When rutile GeO2 (P42/mnm) with F/(F+O) = 3.12% (2.2×10²¹ cm⁻³) (periodically doped with neutral impurities, r2SCAN cell parameters from before doping, excluding SOC) is calculated with LAK on r2SCAN geometries (remark: not checked against measurements), the band velocity relative to the undoped band's (corrected for the array's band folding, at the Fermi surface) is 0.99, the spectral weight kept by the unfolded band (at the Fermi surface) is 96 %, the share of the band on F (at the Fermi surface) is 1.3 % and the share of the band on the replaced atom before doping (at the Fermi surface) is 1.4 %.
When heavily doped InP (F-43m) with 3.12% substitution of P by Sb ([Sb] = 6.1×10²⁰ cm⁻³) (ordered neutral dopants, r2SCAN+rVV10 lattice parameters of the pristine host, spin-orbit coupling neglected) is calculated with HSE06 on r2SCAN geometries (remark: not checked against measurements), the band velocity relative to the undoped band's (corrected for the array's band folding, conduction band, at the level that one electron per dopant would reach) is 1.01, the spectral weight kept by the unfolded band (conduction band, at the level that one electron per dopant would reach) is 97 %, the share of the band on Sb (conduction band, at the level that one electron per dopant would reach) is 0.9 % and the share of the band on the replaced atom before doping (conduction band, at the level that one electron per dopant would reach) is 1.3 %.
When BP (F-43m) with Be on 1.56% of the B sites (6.7×10²⁰ cm⁻³) (periodic array of neutral dopants, at the undoped r2SCAN lattice, no spin-orbit coupling) is calculated with LAK on r2SCAN geometries (remark: not checked against measurements), the band velocity relative to the undoped band's (corrected for the array's band folding, at the Fermi surface) is 0.96, the spectral weight kept by the unfolded band (at the Fermi surface) is 88 %, the share of the band on Be (at the Fermi surface) is 2.8 % and the share of the band on the replaced atom before doping (at the Fermi surface) is 0.7 %.
We ran DFT-r2SCAN on InGaZnO4:Ge (R3m, 11.1% substitution on the Zn site, [Ge] = 1.4×10²¹ cm⁻³) (Ga and Zn on separate crystal planes, periodically arranged neutral dopants, cell fixed to the undoped r2SCAN one, site point group m, spin-orbit interaction omitted) (remark: not checked against measurements) and found that its band velocity relative to the undoped band's (corrected for the array's band folding, at the Fermi surface) is 1.05, its spectral weight kept by the unfolded band (at the Fermi surface) is 93 %, its share of the band on Ge (at the Fermi surface) is 2.8 % and its share of the band on the replaced atom before doping (at the Fermi surface) is 1.1 %.
When 2H-MoTe2:Re (P63/mmc, [Re] = 4.1×10²⁰ cm⁻³, 3.12% of Mo sites) (bulk layered material, dopants in the neutral charge state, periodically repeated, pristine-host r2SCAN+rVV10 cell, C2v (mm2) point symmetry at the dopant site, without SOC) is calculated with LAK on r2SCAN+rVV10 geometries (remark: not checked against measurements; another form is close in energy, and other methods may prefer it), the band velocity relative to the undoped band's (corrected for the array's band folding, conduction band, at the level that one electron per dopant would reach) is 0.98, the spectral weight kept by the unfolded band (conduction band, at the level that one electron per dopant would reach) is 91 %, the share of the band on Re (conduction band, at the level that one electron per dopant would reach) is 3.2 % and the share of the band on the replaced atom before doping (conduction band, at the level that one electron per dopant would reach) is 2.3 %.
We ran HSE06 on r2SCAN geometries on InGaZnO4:S (R3m, 2.78% substitution on the O site, [S] = 1.4×10²¹ cm⁻³) (Ga–Zn layer-segregated crystal, periodically repeated neutral dopant, mirror-only (m) site next to 1 Ga and 3 Zn, fixed undoped r2SCAN cell, no spin–orbit coupling) (remark: not checked against measurements; another form is close in energy, and other methods may prefer it) and found that its band velocity relative to the undoped band's (corrected for the array's band folding, conduction band, at the level that one electron per dopant would reach) is 1, its spectral weight kept by the unfolded band (conduction band, at the level that one electron per dopant would reach) is 97 %, its share of the band on S (conduction band, at the level that one electron per dopant would reach) is 1.5 % and its share of the band on the replaced atom before doping (conduction band, at the level that one electron per dopant would reach) is 1.2 %.
We ran TASK on r2SCAN geometries on AlP (F-43m) with 6.25% of the Al atoms replaced by Si (1.5×10²¹ cm⁻³) (periodically doped with neutral impurities, r2SCAN cell parameters from before doping, excluding SOC) (remark: not checked against measurements) and found that its band velocity relative to the undoped band's (corrected for the array's band folding, at the Fermi surface) is 0.93, its spectral weight kept by the unfolded band (at the Fermi surface) is 91 %, its share of the band on Si (at the Fermi surface) is 10 % and its share of the band on the replaced atom before doping (at the Fermi surface) is 3.4 %.
We ran TASK on r2SCAN geometries on Fd-3m diamond doped to a level of 1.4×10²¹/cm³ by replacing 0.781% of its C with Sb (periodically doped with neutral impurities, r2SCAN cell parameters from before doping, excluding SOC) (remark: not checked against measurements) and found that its band velocity relative to the undoped band's (corrected for the array's band folding, at the Fermi surface) is 0.99, its spectral weight kept by the unfolded band (at the Fermi surface) is 83 %, its share of the band on Sb (at the Fermi surface) is 6.0 % and its share of the band on the replaced atom before doping (at the Fermi surface) is 0.8 %.
When Si3Ge in the P-4m2 structure with 0.521% substitution of Si by Al (1.9×10²⁰ cm⁻³) (ordered (non-random) alloy, ordered array of neutral dopants, site adjacent to 2 Si and 2 Ge atoms, undoped-host r2SCAN cell, site point group C2v, SOC off) is calculated with TASK on r2SCAN geometries (remark: not checked against measurements; another form is close in energy, and other methods may prefer it), the band velocity relative to the undoped band's (corrected for the array's band folding, at the Fermi surface) is 0.98, the spectral weight kept by the unfolded band (at the Fermi surface) is 83 %, the share of the band on Al (at the Fermi surface) is 1.4 % and the share of the band on the replaced atom before doping (at the Fermi surface) is 0.3 %.
We ran DFT-r2SCAN on GaSb (F-43m) with 6.25% of the Sb atoms replaced by S (1.1×10²¹ cm⁻³) (ordered neutral dopants, r2SCAN+rVV10 lattice parameters of the pristine host, spin-orbit coupling neglected) (remark: not checked against measurements; the mass is rough, as the band is strongly mixed) and found that its band velocity relative to the undoped band's (corrected for the array's band folding, at the Fermi surface) is 0.89.
When heavily doped InAs (F-43m) with 1.56% substitution of In by Ca ([Ca] = 2.8×10²⁰ cm⁻³) (ordered neutral dopants, r2SCAN+rVV10 lattice parameters of the pristine host, spin-orbit coupling neglected) is calculated with LAK on r2SCAN geometries (remark: not checked against measurements), the band velocity relative to the undoped band's (corrected for the array's band folding, at the Fermi surface) is 0.89, the spectral weight kept by the unfolded band (at the Fermi surface) is 93 %, the share of the band on Ca (at the Fermi surface) is 1.4 % and the share of the band on the replaced atom before doping (at the Fermi surface) is 0.4 %.
When heavily doped GaSb (F-43m) with 1.56% substitution of Ga by C ([C] = 2.7×10²⁰ cm⁻³) (ordered neutral dopants, r2SCAN+rVV10 lattice parameters of the pristine host, spin-orbit coupling neglected) is calculated with DFT-r2SCAN (remark: not checked against measurements), the band velocity relative to the undoped band's (corrected for the array's band folding, conduction band, at the level that one electron per dopant would reach) is 0.87, the spectral weight kept by the unfolded band (conduction band, at the level that one electron per dopant would reach) is 84 %, the share of the band on C (conduction band, at the level that one electron per dopant would reach) is 1.9 % and the share of the band on the replaced atom before doping (conduction band, at the level that one electron per dopant would reach) is 0.8 %.
When chlorine-doped P6₃mc GaN with 1.39% substitution on the nitrogen sublattice (6.1×10²⁰ dopant atoms/cm³) (periodically doped with neutral impurities, r2SCAN cell parameters from before doping, excluding SOC) is calculated with DFT-r2SCAN (remark: not checked against measurements), the band velocity relative to the undoped band's (corrected for the array's band folding, at the Fermi surface) is 0.99, the spectral weight kept by the unfolded band (at the Fermi surface) is 93 %, the share of the band on Cl (at the Fermi surface) is 0.4 % and the share of the band on the replaced atom before doping (at the Fermi surface) is 0.9 %.
We ran LAK on r2SCAN geometries on heavily doped ZnSe (F-43m) with 1.56% substitution of Zn by Li ([Li] = 3.4×10²⁰ cm⁻³) (periodically doped with neutral impurities, r2SCAN cell parameters from before doping, excluding SOC) (remark: not checked against measurements) and found that its band velocity relative to the undoped band's (corrected for the array's band folding, at the Fermi surface) is 0.96, its spectral weight kept by the unfolded band (at the Fermi surface) is 95 %, its share of the band on Li (at the Fermi surface) is 0.3 % and its share of the band on the replaced atom before doping (at the Fermi surface) is 0.4 %.
We ran TASK on r2SCAN geometries on InGaZnO4:As (R3m, 11.1% substitution on the In site, [As] = 1.4×10²¹ cm⁻³) (Ga and Zn on separate crystal planes, periodically arranged neutral dopants, cell fixed to the undoped r2SCAN one, site point group m, spin-orbit interaction omitted) (remark: not checked against measurements; another form is close in energy, and other methods may prefer it) and found that its band velocity relative to the undoped band's (corrected for the array's band folding, conduction band, at the level that one electron per dopant would reach) is 0.94, its spectral weight kept by the unfolded band (conduction band, at the level that one electron per dopant would reach) is 89 %, its share of the band on As (conduction band, at the level that one electron per dopant would reach) is 1.8 % and its share of the band on the replaced atom before doping (conduction band, at the level that one electron per dopant would reach) is 2.8 %.
When 2H-MoS2:V (P63/mmc, [V] = 5.8×10²⁰ cm⁻³, 3.12% of Mo sites) (layered bulk, neutral dopants in a periodic supercell, undoped r2SCAN+rVV10 lattice parameters, without SOC) is calculated with LAK on r2SCAN+rVV10 geometries (remark: not checked against measurements), the band velocity relative to the undoped band's (corrected for the array's band folding, at the Fermi surface) is 0.98, the spectral weight kept by the unfolded band (at the Fermi surface) is 83 %, the share of the band on V (at the Fermi surface) is 8.6 % and the share of the band on the replaced atom before doping (at the Fermi surface) is 2.1 %.
We ran TASK on r2SCAN+rVV10 geometries on Si_In-substituted γ-InSe (R3m) at an Si fraction of 3.12% on the In site, 5.3×10²⁰ cm⁻³ (no SOC, bulk layered, periodic neutral dopants at the undoped r2SCAN+rVV10 lattice constants, 3m site beside 3 Se and 1 In, upper half of the layer in z) (remark: not checked against measurements; another form is close in energy, and other methods may prefer it) and found that its band velocity relative to the undoped band's (corrected for the array's band folding, at the Fermi surface) is 0.89, its spectral weight kept by the unfolded band (at the Fermi surface) is 85 %, its share of the band on Si (at the Fermi surface) is 2.8 % and its share of the band on the replaced atom before doping (at the Fermi surface) is 1.3 %.
We ran LAK on r2SCAN geometries on heavily doped CdTe (F-43m) with 6.25% substitution of Cd by Na ([Na] = 9.0×10²⁰ cm⁻³) (ordered neutral dopants, r2SCAN+rVV10 lattice parameters of the pristine host, spin-orbit coupling neglected) (remark: not checked against measurements) and found that its band velocity relative to the undoped band's (corrected for the array's band folding, at the Fermi surface) is 0.90, its spectral weight kept by the unfolded band (at the Fermi surface) is 89 %, its share of the band on Na (at the Fermi surface) is 0.2 % and its share of the band on the replaced atom before doping (at the Fermi surface) is 1.1 %.
We ran DFT-r2SCAN on heavily doped InAs (F-43m) with 3.12% substitution of In by Zr ([Zr] = 5.6×10²⁰ cm⁻³) (periodic array of neutral dopants, at the undoped r2SCAN+rVV10 lattice, site symmetry 222, no spin-orbit coupling) (remark: not checked against measurements; another form is close in energy, and other methods may prefer it; dopant states pin the Fermi level, so the carrier count is an estimate) and found that its band velocity relative to the undoped band's (corrected for the array's band folding, conduction band, at the level that one electron per dopant would reach) is 0.85, its spectral weight kept by the unfolded band (conduction band, at the level that one electron per dopant would reach) is 78 %, its share of the band on Zr (conduction band, at the level that one electron per dopant would reach) is 5.4 % and its share of the band on the replaced atom before doping (conduction band, at the level that one electron per dopant would reach) is 2.0 %.
We ran TASK on r2SCAN geometries on Si3Ge in the P-4m2 structure with 3.12% substitution of Ge by Pb (3.8×10²⁰ cm⁻³) (ordered alloy, periodically repeated neutral dopants, lattice constants fixed at the undoped r2SCAN values, no SOC) (remark: not checked against measurements) and found that its band velocity relative to the undoped band's (corrected for the array's band folding, conduction band, at the level that one electron per dopant would reach) is 1.01, its spectral weight kept by the unfolded band (conduction band, at the level that one electron per dopant would reach) is 99 %, its share of the band on Pb (conduction band, at the level that one electron per dopant would reach) is 2.1 % and its share of the band on the replaced atom before doping (conduction band, at the level that one electron per dopant would reach) is 1.3 %.
We ran TASK on r2SCAN geometries on diamond (Fd-3m) with Ge on 0.781% of the C sites (1.4×10²¹ cm⁻³) (periodic array of neutral dopants, at the undoped r2SCAN lattice, no spin-orbit coupling) (remark: not checked against measurements) and found that its band velocity relative to the undoped band's (corrected for the array's band folding, conduction band, at the level that one electron per dopant would reach) is 1, its spectral weight kept by the unfolded band (conduction band, at the level that one electron per dopant would reach) is 94 %, its share of the band on Ge (conduction band, at the level that one electron per dopant would reach) is 1.2 % and its share of the band on the replaced atom before doping (conduction band, at the level that one electron per dopant would reach) is 0.8 %.
When InAlP2 in the P-4m2 structure with 6.25% substitution of In by Cd (6.8×10²⁰ cm⁻³) (ordered alloy, periodically repeated neutral dopants, lattice constants fixed at the undoped r2SCAN values, no SOC) is calculated with HSE06 on r2SCAN geometries (remark: not checked against measurements), the band velocity relative to the undoped band's (corrected for the array's band folding, at the Fermi surface) is 1, the spectral weight kept by the unfolded band (at the Fermi surface) is 85 %, the share of the band on Cd (at the Fermi surface) is 4.3 % and the share of the band on the replaced atom before doping (at the Fermi surface) is 1.1 %.
We ran LAK on r2SCAN geometries on Si3Ge (P-4m2) with C on 1.56% of the Ge sites (1.9×10²⁰ cm⁻³) (ordered alloy, periodic array of neutral dopants, at the undoped r2SCAN lattice, no spin-orbit coupling) (remark: not checked against measurements) and found that its band velocity relative to the undoped band's (corrected for the array's band folding, conduction band, at the level that one electron per dopant would reach) is 0.99, its spectral weight kept by the unfolded band (conduction band, at the level that one electron per dopant would reach) is 98 %, its share of the band on C (conduction band, at the level that one electron per dopant would reach) is 0.6 % and its share of the band on the replaced atom before doping (conduction band, at the level that one electron per dopant would reach) is 0.6 %.
When manganese-doped P6₃mc ZnO with 1.39% substitution on the zinc sublattice (5.9×10²⁰ dopant atoms/cm³) (periodically doped with neutral impurities, r2SCAN cell parameters from before doping, excluding SOC) is calculated with DFT-r2SCAN (remark: not checked against measurements), the band velocity relative to the undoped band's (corrected for the array's band folding, conduction band, at the level that one electron per dopant would reach) is 1, the spectral weight kept by the unfolded band (conduction band, at the level that one electron per dopant would reach) is 99 %, the share of the band on Mn (conduction band, at the level that one electron per dopant would reach) is 0.7 % and the share of the band on the replaced atom before doping (conduction band, at the level that one electron per dopant would reach) is 0.6 %.
When lanthanum-doped c-SrTiO3 (Pm-3m) (La on 6.25% of Sr sites, 1.0×10²¹ La atoms per cm³) (periodically doped with neutral impurities, r2SCAN cell parameters from before doping, excluding SOC) is calculated with HSE06 on r2SCAN geometries (remark: not checked against measurements; forms that distort the whole host were lower), the band velocity relative to the undoped band's (corrected for the array's band folding, at the Fermi surface) is 1, the spectral weight kept by the unfolded band (at the Fermi surface) is 99 %, the share of the band on La (at the Fermi surface) is 0.3 % and the share of the band on the replaced atom before doping (at the Fermi surface) is 0.1 %.
When lanthanum-doped P6₃mc ZnO with 1.39% substitution on the zinc sublattice (5.9×10²⁰ dopant atoms/cm³) (periodically doped with neutral impurities, r2SCAN cell parameters from before doping, excluding SOC) is calculated with DFT-r2SCAN (remark: not checked against measurements), the band velocity relative to the undoped band's (corrected for the array's band folding, at the Fermi surface) is 0.99, the spectral weight kept by the unfolded band (at the Fermi surface) is 97 %, the share of the band on La (at the Fermi surface) is 0.6 % and the share of the band on the replaced atom before doping (at the Fermi surface) is 0.6 %.
We ran TASK on r2SCAN geometries on heavily doped InSb (F-43m) with 1.56% substitution of Sb by O ([O] = 2.3×10²⁰ cm⁻³) (ordered neutral dopants, r2SCAN+rVV10 lattice parameters of the pristine host, spin-orbit coupling neglected) (remark: not checked against measurements) and found that its band velocity relative to the undoped band's (corrected for the array's band folding, conduction band, at the level that one electron per dopant would reach) is 0.98, its spectral weight kept by the unfolded band (conduction band, at the level that one electron per dopant would reach) is 91 %, its share of the band on O (conduction band, at the level that one electron per dopant would reach) is 1.9 % and its share of the band on the replaced atom before doping (conduction band, at the level that one electron per dopant would reach) is 0.8 %.
We ran TASK on r2SCAN geometries on rutile GeO2 (P42/mnm) with Ta/(Ta+Ge) = 6.25% (2.2×10²¹ cm⁻³) (periodically doped with neutral impurities, r2SCAN cell parameters from before doping, excluding SOC) (remark: not checked against measurements) and found that its band velocity relative to the undoped band's (corrected for the array's band folding, conduction band, at the level that one electron per dopant would reach) is 0.98, its spectral weight kept by the unfolded band (conduction band, at the level that one electron per dopant would reach) is 90 %, its share of the band on Ta (conduction band, at the level that one electron per dopant would reach) is 1.8 % and its share of the band on the replaced atom before doping (conduction band, at the level that one electron per dopant would reach) is 3.5 %.
We ran HSE06 on r2SCAN geometries on InAs (F-43m) with Sc on 3.12% of the In sites (5.6×10²⁰ cm⁻³) (periodic array of neutral dopants, at the undoped r2SCAN+rVV10 lattice, no spin-orbit coupling) (remark: not checked against measurements) and found that its band velocity relative to the undoped band's (corrected for the array's band folding, conduction band, at the level that one electron per dopant would reach) is 0.91, its spectral weight kept by the unfolded band (conduction band, at the level that one electron per dopant would reach) is 88 %, its share of the band on Sc (conduction band, at the level that one electron per dopant would reach) is 3.3 % and its share of the band on the replaced atom before doping (conduction band, at the level that one electron per dopant would reach) is 1.9 %.
We ran HSE06 on r2SCAN geometries on GaSb (F-43m) with 6.25% of the Sb atoms replaced by Si (1.1×10²¹ cm⁻³) (ordered neutral dopants, r2SCAN+rVV10 lattice parameters of the pristine host, spin-orbit coupling neglected) (remark: not checked against measurements) and found that its band velocity relative to the undoped band's (corrected for the array's band folding, at the Fermi surface) is 1, its spectral weight kept by the unfolded band (at the Fermi surface) is 99 %, its share of the band on Si (at the Fermi surface) is 2.7 % and its share of the band on the replaced atom before doping (at the Fermi surface) is 4.8 %.
We ran DFT-r2SCAN on BP (F-43m) with Sn on 1.56% of the B sites (6.7×10²⁰ cm⁻³) (periodic array of neutral dopants, at the undoped r2SCAN lattice, no spin-orbit coupling) (remark: not checked against measurements) and found that its band velocity relative to the undoped band's (corrected for the array's band folding, at the Fermi surface) is 0.99, its spectral weight kept by the unfolded band (at the Fermi surface) is 88 %, its share of the band on Sn (at the Fermi surface) is 4.0 % and its share of the band on the replaced atom before doping (at the Fermi surface) is 0.6 %.
We ran DFT-r2SCAN on P-4m2 InAlP2 doped with 3.4×10^20 cm^-3 Te on P sites (1.56% substitution) (ordered alloy, periodically repeated neutral dopants, lattice constants fixed at the undoped r2SCAN values, no SOC) (remark: not checked against measurements) and found that its band velocity relative to the undoped band's (corrected for the array's band folding, at the Fermi surface) is 0.99, its spectral weight kept by the unfolded band (at the Fermi surface) is 95 %, its share of the band on Te (at the Fermi surface) is 1.4 % and its share of the band on the replaced atom before doping (at the Fermi surface) is 0.6 %.